| Compound | Space group | Functional | Calculated direct gap Eg^dir [eV] |
|---|---|---|---|
| PuCl2F2 | Cmmm | HSE06 | 3.09 |